First-principles data

C8H6Se2 (P21/c) was studied in rVV10, where its formation enthalpy equals 0.1 eV per atom.
Within GGA-PBEsol, LiBaCa3B3N6 (R-3m) is found to have a formation enthalpy of -1.2 eV per atom.
C10H4Br2N4S4 (P21/c) was studied in rVV10, where its formation enthalpy equals 0.1 eV per atom.
Li2CaMgCl6 (R3) was studied in PBEsol+D3(BJ), where its formation enthalpy equals -2.2 eV per atom.
Y3Ni2Hg3 (P-62m) was studied in OFR2 (remark: doubtful: it includes the strain energy of another functional's geometry), where its formation enthalpy equals -0.5 eV per atom.
Within TPSS, Sc3RhCu2Al3 (P-62m) (remark: doubtful: it includes the strain energy of another functional's geometry) is found to have a formation enthalpy of -0.6 eV per atom.
Pt3Sn (Fm-3m) was studied in GGA-PBEsol, where its formation enthalpy equals -0.2 eV per atom. When Pt3Sn (phase not stated) is measured, the formation enthalpy is -200 kJ/mol.
Within r²SCAN, Sr2CuMn3P4 (P-4m2) is found to have a formation enthalpy of -0.7 eV per atom.
Within r²SCAN, Ag2CdSnSe3Te (Cm) is found to have a formation enthalpy of -0.4 eV per atom.
Within r²SCAN, In2TaNbO8 (P2) is found to have a formation enthalpy of -2.6 eV per atom.
NiCdF6 (R-3) was studied in r²SCAN, where its formation enthalpy equals -2.0 eV per atom.
Rb3Na3Cd6AsP5 (P31m) was studied in r²SCAN, where its formation enthalpy equals -0.4 eV per atom.
Within PET-OMat-S (machine-learned potential), W4NiRhAl6 (P-3m1) is found to have a formation enthalpy of -0.3 eV per atom.
Cs3TaSe4 (I-42m) was studied in GGA-PBEsol, where its formation enthalpy equals -1.0 eV per atom.
Ti2TaAlIr4Pt8 (Fmm2) was studied in GGA-PBEsol, where its formation enthalpy equals -0.8 eV per atom.
Within SCAN, Mg3La3Pt2Pd (P-62m) (remark: doubtful: it includes the strain energy of another functional's geometry) is found to have a formation enthalpy of -1.0 eV per atom.
Ir3TiAl4 (P2/m) was studied in GGA-PBEsol (remark: doubtful: it relaxed to a cell whose proportions differ from the given one's by over 8%), where its formation enthalpy equals -0.7 eV per atom.
CaInBr3 (R3m) was studied in HSE06, where its formation enthalpy equals -1.6 eV per atom.
Within r²SCAN, BaV3O8 (P21/m) is found to have a formation enthalpy of -2.8 eV per atom.
Within HSE06, SbNbO4 (Cmc21) is found to have a formation enthalpy of -2.2 eV per atom.
Rb2KCu3As2 (R-3m) was studied in HSE06, where its formation enthalpy equals -0.4 eV per atom.
Ti8V3CrIr4 (Pm-3m) was studied in OFR2 (remark: doubtful: it includes the strain energy of another functional's geometry), where its formation enthalpy equals -0.6 eV per atom.
MgGaInSe2STe (P1) was studied in PET-MAD-S 1.6 (machine-learned potential), where its formation enthalpy equals -0.9 eV per atom.
TiAl5TaCr2 (Cm) was studied in optPBE-vdW (remark: doubtful: it includes the strain energy of another functional's geometry), where its formation enthalpy equals -0.1 eV per atom.